## bare Mo(110) versus amorphous SiO2 with 4.1 OH per nm², initial uptake of MoCl5 after the inhibitor hexafluoroacetylacetone (enol) (100 Pa; a layer with a one-molecule gap in each cell wherever it stays), precursor at 10 Pa
transition-state theory on rev-vdW-DF2//r2SCAN+rVV10 (no better than guessing on published processes) results
remark: this method missed its lab check on sticking probabilities; first steps on ideal surfaces, not a film's selectivity; one patch of a glass that a learned potential made; the slab has a lower form; this approach missed its lab check on selectivity; uptake on Mo(110) may be too high; uptake on SiO2 may be too low
log10 of the ratio of the uptake rate on Mo(110) to that on SiO₂ at 250 °C: 2.0
log10 of the ratio of the uptake rate on Mo(110) to that on SiO₂ at 400 °C: 2.5
log10 of the ratio of the uptake rate on Mo(110) to that on SiO₂ at 550 °C: 2.8